| crystal | space group | system | method | result |
|---|---|---|---|---|
| 2H-Si | - | biaxial ε∥ = +1.5%, (0001) plane | EDIP (force field) | lowest optical phonon at the zone centre (negative if imaginary) 184.2 cm⁻¹ |
| CdZn3Te4 | Cm | - | DFT (PBEsol) | lowest optical phonon at the zone centre (negative if imaginary) 30.96 cm⁻¹ |
| KSbN2O8 | R-3, no. 148 | - | PET-OMat-S (machine-learned potential) | lowest optical phonon at the zone centre (negative if imaginary) -41.18 cm⁻¹ |
| Ga3In2Sb5 | R3m, no. 160 | - | SevenNet-l3i5 (machine-learned potential) | lowest optical phonon at the zone centre (negative if imaginary) 23.49 cm⁻¹ |
| SrCaF2I2 | R-3m, no. 166 | - | PET-MAD-S 1.6+D3(BJ) (machine-learned potential) | lowest optical phonon at the zone centre (negative if imaginary) 17.57 cm⁻¹ |
| hcp Al | - | - | DFT (PBEsol) | lowest optical phonon at the zone centre (negative if imaginary) 141.4 cm⁻¹ |
| SnSi5Ge6 | P3m1, no. 156 | - | SevenNet-l3i5 (machine-learned potential) | lowest optical phonon at the zone centre (negative if imaginary) 34.68 cm⁻¹ |
| Be3Cd3S5Se | P3m1, no. 156 | - | DFT (PBEsol) | lowest optical phonon at the zone centre (negative if imaginary) 29.39 cm⁻¹; mean electronic relative permittivity 6.088; long-wavelength refractive index (mean over directions) 2.467 |